Calculated properties

PdCu4Sb (F-43m) was studied in r2SCAN+rVV10, where its density of states within about 0.4 eV of the Fermi level equals 0.399 states/eV per atom.
La4PdPt3P2As2O4 (Fmm2) was studied in MACE-MPA-0 (machine-learned potential), where its energy of formation equals -2.0 eV per atom.
Within PBEsol+DMFT, ordered FeIr2Ga0.5Al0.5 (P4/mmm) is found to have a largest lasting moment of a d shell in the paramagnet of 2.886 μB and a largest instantaneous moment of a d shell of 3.029 μB.
Within HSE06, the (110) surface of Hf4CN (I41md) (10.7 Å film) is found to have a work function of 3.4 eV.